Calculated properties

1. extra H atom at an interstitial site near the amorphous SiO2/amorphous InGaZnO4 interface, 4.1 Å into the amorphous SiO2 from interface 2, bonded to 1 O at charge +1, bonded to 1 Si at charge -1: TASK (remark: one site in one model; a metastable level in HSE06; not converged with the cell's size; the same calculation in HSE06 missed its lab check) transition level above valence band of amorphous InGaZnO4 (0/-1) 1.58 eV
2. V_O–2H complex near the interface of a-Al2O3 on a-InGaZnO4, 1.6 Å into the amorphous InGaZnO4 from interface 2: HISS (remark: one site in one model; one charge is only metastable; the passivant doesn't stay bonded at the defect; the same calculation in HSE06 missed its lab check) transition level above valence band of amorphous InGaZnO4 (+2/+1) 5.23 eV